DFT results

Q: What does HSE06+SOC give for GaSb/In$_{0.4375}$Ga$_{0.5625}$As$_{0.5625}$Sb$_{0.4375}$ on a (001) GaSb substrate?
A: The conduction band offset (In$_{0.4375}$Ga$_{0.5625}$As$_{0.5625}$Sb$_{0.4375}$ relative to GaSb) is -0.563 eV, the valence band offset (GaSb relative to In$_{0.4375}$Ga$_{0.5625}$As$_{0.5625}$Sb$_{0.4375}$) is 0.221 eV, the calculated band gap of GaSb is 0.589 eV and the calculated band gap of In$_{0.4375}$Ga$_{0.5625}$As$_{0.5625}$Sb$_{0.4375}$ is 0.247 eV.